gas-phase conversion of RhH<sub>2</sub>F<sub>4</sub> to RhH<sub>3</sub>F<sub>3</sub> via protonolysis by H<sub>2</sub> with release of HF by PW6B95-D3(BJ)//ωB97X-D3(BJ) (remark: the same calculation in ωB97M-V missed its lab check on transition metals' reaction enthalpies; a species has a lower, rearranged form; a species is a high-lying quartet, not what would really form) -> reaction enthalpy at 298 K -137.2 kJ/mol
gas-phase ligand exchange PtH2(CH3)Cp + AlH3 → PtH3Cp + AlH2(CH3) by r2SCAN-D4//ωB97X-D3(BJ) (remark: not checked against measurements) -> reaction enthalpy at 298 K -72.5 kJ/mol
vapor-phase conversion of NbHF<sub>4</sub> and AlH<sub>3</sub> into NbH<sub>2</sub>F<sub>3</sub> and AlH<sub>2</sub>F by exchange of ligands by r2SCAN-D4//ωB97X-D3(BJ) (remark: not checked against measurements) -> reaction enthalpy at 298 K -6.9 kJ/mol
reaction of IrCl3 with HCOOH to form Ir(HCOO)Cl2 and HCl in the gas phase by PBE0-D3(BJ)//ωB97X-D3(BJ) (remark: the same calculation in ωB97M-V missed its lab check on transition metals' reaction enthalpies; strong spin-orbit coupling is left out) -> reaction enthalpy at 298 K -18.5 kJ/mol